Computed values

With RPBE, we obtain for the TiHf5C6 (1 3 1) surface (C2/m) (remark: on (131), N next to Hf, H to C) an E_ads(dissociated NH3, adjacent fragments, RPBE) of -0.14 eV.

With RPBE, we obtain for the Bi2ScEr (10-10) surface (P-3m1) (remark: on (10−10), N next to Er and Sc, H to Bi) an E_ads(dissociated NH3, adjacent fragments, RPBE) of -0.76 eV.